According to r2SCAN on r2SCAN+rVV10 geometries, a surface Hf atom (bonded to 6 O, and to O of the adsorbate; 1.5 Å below the adsorbate-free surface's top heavy atom; one of 2 alike) beside the adsorbed product of the step O-H* + Hf(OtBu)4 → O-Hf(OtBu)3* + tBuOH on hydroxylated monoclinic HfO2(-111), with 2.3 terminal OH and 2.3 bridging OH per nm² (coverage 0.76 per nm²) (remark: the product may have lower forms) has a Bader charge of Hf (ground state) of 2.67 e, a Bader charge of Hf (with the core hole, counting its charge) of 2.82 e and a range of the initial-state Hf 4f7/2 shifts over the like atoms (highest less lowest) of 0.12 eV.